First-principles data

Q: What does r²SCAN give for In₂AuAg₃ (Cmmm)?
A: The colour CIELAB (L*) is 92, the colour CIELAB (a*) is -1, the colour CIELAB (b*) is 3 and the colour CIELAB (C*) is 3.

Task: estimate the r²SCAN result for GaVTiC (P6̄m2).
Answer: colour CIELAB (L*) 76, colour CIELAB (a*) 0.00, colour CIELAB (b*) 1 and colour CIELAB (C*) 1

Task: estimate the r²SCAN result for Ni₂La₅As (I4/mcm).
Answer: colour CIELAB (L*) 78, colour CIELAB (a*) -1, colour CIELAB (b*) 4 and colour CIELAB (C*) 4

Task: estimate the r²SCAN result for Rh₉LaSr₂ (R3̄m).
Answer: colour CIELAB (L*) 85, colour CIELAB (a*) -1, colour CIELAB (b*) 4 and colour CIELAB (C*) 4

Task: estimate the r²SCAN result for Rh3Pt3B2 (Cmcm).
Answer: colour CIELAB (L*) 84, colour CIELAB (a*) 2, colour CIELAB (b*) 7 and colour CIELAB (C*) 7

Task: estimate the r²SCAN result for AgNi₂Ca₂ (Immm).
Answer: colour CIELAB (L*) 78, colour CIELAB (a*) -2, colour CIELAB (b*) 0.00 and colour CIELAB (C*) 2

Q: What does r²SCAN give for Ga₂CuNi₄La (R3̄m)?
A: The colour CIELAB (L*) is 83, the colour CIELAB (a*) is -2, the colour CIELAB (b*) is 8 and the colour CIELAB (C*) is 9.

Task: estimate the r²SCAN result for Bi₃Pd₁₂Zr (P4/mmm).
Answer: colour CIELAB (L*) 83, colour CIELAB (a*) -2, colour CIELAB (b*) 3 and colour CIELAB (C*) 4